First-principles data

According to HSE06 hybrid DFT, SrSb2S4 (space group P21/c) has a calculated band gap of 2.09 eV.
At the r2SCAN meta-GGA level, Ca2PdGa3 (space group Fmmm) shows a PDOS(EF) of calcium 3d orbitals per eV per atom of Ca of 0.33, a PDOS(EF) of palladium 4d orbitals per eV per atom of Pd of 0.27, a PDOS(EF) of gallium 4s orbitals per eV per atom of Ga of 0.030 and a PDOS(EF) of gallium 4p orbitals per eV per atom of Ga of 0.51.
At the r2SCAN meta-GGA level, hexagonal rhodium monoboride shows an interband imaginary permittivity ε″ at 3 eV of 21 and an interband imaginary permittivity ε″ at 5 eV of 10.
At the r2SCAN meta-GGA level, Al12RuY4 (space group #229) shows an unscreened Drude ħω_p of 3.63 eV, a lowest plasmon frequency of 15.16 eV, an αs (opaque sample) of 41 %, a daylight transmittance of a 10 nm film of 19 % and an average interband ε₂ between 800 and 2500 nm of 38.